Within r²SCAN+rVV10, a free-standing (111) film of 5 cation layers cut from cubic (fluorite, Fm-3m) CeO2 (at +2% biaxial strain, bare) (remark: not checked against measurements) is found to have a mean cation q_Bader (cation layer 1 from the surface, two-face average) of 2.37 e, a mean cation q_Bader (cation layer 2 from the surface, two-face average) of 2.39 e and a mean cation q_Bader (cation layer 3 from the surface, two-face average) of 2.39 e.
a (0001) slab in vacuum with 6 cation layers cleaved from bulk wurtzite AlN (space group P6_3mc) (2×2 cell, with 1 × (F⁻ added on the positive face and H⁺ added on the negative face) per 33 Å² cell, faces named by its polarization as cut) was studied in r²SCAN+rVV10 (remark: not checked against measurements; the film left that phase as it relaxed, and what it became depends on the search), where its mean Bader charge of the cations in cation layer 1 from the face the polarization points toward equals 2.41 e, its mean Bader charge of the cations in cation layer 2 from the face the polarization points toward equals 2.42 e, its mean Bader charge of the cations in cation layer 3 from the face the polarization points toward equals 2.42 e, its mean Bader charge of the cations in cation layer 4 from the face the polarization points toward equals 2.42 e, its mean Bader charge of the cations in cation layer 5 from the face the polarization points toward equals 2.42 e and its mean Bader charge of the cations in cation layer 6 from the face the polarization points toward equals 2.40 e.